[PBEsol] TiNb6Ga (Amm2), Mn substituting for Ti, 1 in 4: substitution energy E_sub = 0.54 eV
[SevenNet-l3i5 (machine-learned potential)] Sr3GeO (Imma), As substituting for Ge, 1 in 8: substitution energy E_sub = -1.15 eV
[PBEsol] Cd₃Sn₄HgTe₈ (No. 12), substitutional Pb impurity at the Sn site (Pb_Sn) (site 1 of 2), 1 in 8: substitution energy E_sub = -0.05 eV
[r2SCAN+D3(BJ)] InSiTe3 (P-31m), Rh substituting for Te, 1 in 18: substitution energy E_sub = 1.93 eV
[r2SCAN+rVV10] Ti₂NbMo₃ (No. 5), substitutional Fe impurity at the Mo site (Fe_Mo) (next to 6 Mo, 4 Nb and 4 Ti), 1 in 12: substitution energy E_sub = 0.78 eV
[TM] W₂FeB₂ (No. 127), substitutional Al impurity at the B site (Al_B), 1 in 12 (remark: doubtful: it includes the strain energy of another functional's geometry): substitution energy E_sub = 3.17 eV
[PET-OMat-S (machine-learned potential)] Sr2H3NO6 (P-62m), K substituting for Sr, 1 in 4: substitution energy E_sub = 4.57 eV
[HSE06] Ba2Pt3PdGa4 (C222), Pb substituting for Ga (site 2 of 3), 1 in 12: substitution energy E_sub = 0.72 eV
[PBEsol] TiTaCo₂Al₄ (No. 99), substitutional Zr impurity at the Ta site (Zr_Ta), 1 in 4: substitution energy E_sub = -0.37 eV
[optB88-vdW] MgLa₂Rh₃Ge₄ (No. 115), substitutional K impurity at the La site (K_La), 1 in 8 (remark: doubtful: it includes the strain energy of another functional's geometry): substitution energy E_sub = 2.50 eV
[PET-MAD-S 1.6 (machine-learned potential)] Y₃Ni₆Al₂ (No. 229), substitutional Sn impurity at the Al site (Sn_Al), 1 in 8: substitution energy E_sub = 0.47 eV
[r2SCAN+SOC] Ca3Ag3As2Sb (P31m), Au substituting for Ag, 1 in 18 (remark: doubtful: it includes the strain energy of another functional's geometry): substitution energy E_sub = -0.12 eV
[SCAN] purple plague (AuAl₂) (No. 225), substitutional Ge impurity at the Al site (Ge_Al), 1 in 16 (remark: doubtful: it includes the strain energy of another functional's geometry): substitution energy E_sub = 0.99 eV
[HSE06] Hf₃TaRu₄ (No. 123), substitutional Zr impurity at the Hf site (Zr_Hf) (site 2 of 2), 1 in 12: substitution energy E_sub = 0.26 eV
[r2SCAN+SOC] CdHg₂Te₃ (No. 6), substitutional Au impurity at the Cd site (Au_Cd) (site 1 of 2), 1 in 4 (remark: doubtful: it includes the strain energy of another functional's geometry): substitution energy E_sub = 1.35 eV
[BEEF-vdW] theta-MnN (I4/mmm), Zn substituting for Mn, 1 in 16 (remark: doubtful: it includes the strain energy of another functional's geometry): substitution energy E_sub = 1.32 eV
[optB88-vdW] RhCoCuAl3 (C2), Au substituting for Rh, 1 in 4 (remark: doubtful: it includes the strain energy of another functional's geometry): substitution energy E_sub = 1.69 eV
[LDA] hexagonal MgB₂, substitutional Ni impurity at the Mg site (Ni_Mg), 1 in 8 (remark: doubtful: it includes the strain energy of another functional's geometry): substitution energy E_sub = 0.69 eV
[r2SCAN] Ta₇Ir₆ (No. 166), substitutional Zr impurity at the Ta site (Zr_Ta) (15-fold site), 1 in 28: substitution energy E_sub = -0.32 eV
[SOGGA] A15 Nb3Sn (Pm-3n), Pd substituting for Nb, 1 in 24 (remark: doubtful: it includes the strain energy of another functional's geometry): substitution energy E_sub = -0.72 eV
[BEEF-vdW] eta2-AlCu, substitutional In impurity at the Cu site (In_Cu) (site 3 of 3), 1 in 15 (remark: doubtful: it includes the strain energy of another functional's geometry): substitution energy E_sub = 2.18 eV
[SevenNet-l3i5 (machine-learned potential)] L12 Fe₃Ge, substitutional Co impurity at the Ge site (Co_Ge), 1 in 8: substitution energy E_sub = 0.64 eV
[PBEsol] Ga2S3 (I41md), Co substituting for Ga, 1 in 16: substitution energy E_sub = 2.21 eV
[HSE06] Mg₂Zn₃SSe₄ (No. 160), substitutional Bi impurity at the Mg site (Bi_Mg) (site 2 of 2), 1 in 8 (remark: doubtful: it includes the strain energy of another functional's geometry): substitution energy E_sub = 4.35 eV
[r2SCAN] Hf₃Cu₂Al₇ (No. 12), substitutional Ag impurity at the Cu site (Ag_Cu), 1 in 6: substitution energy E_sub = 0.77 eV
[MACE-MPA-0 (machine-learned potential)] MgCdZn2S4 (I-42m), Cu substituting for Zn, 1 in 8: substitution energy E_sub = 1.39 eV
[PBEsol] CdSiP2 (I-42d), Cr substituting for Cd, 1 in 10: substitution energy E_sub = 1.01 eV
[HSE06] Mg₉LaY₂ (No. 166), substitutional Ba impurity at the La site (Ba_La), 1 in 4: substitution energy E_sub = 0.20 eV
[PBEsol] SrPdP (No. 194), substitutional S impurity at the P site (S_P), 1 in 8 (remark: doubtful): substitution energy E_sub = -0.88 eV
[PBEsol] W₂Cr₂CN₃ (No. 187), substitutional B impurity at the C site (B_C), 1 in 4: substitution energy E_sub = -0.24 eV
[r2SCAN+rVV10] Mo2Re2S5Te3 (Pm), Cl substituting for S (site 4 of 5), 1 in 10: substitution energy E_sub = 0.71 eV
[HSE06] TiAgZn6 (P4/mmm), Zr substituting for Ti, 1 in 4: substitution energy E_sub = -0.39 eV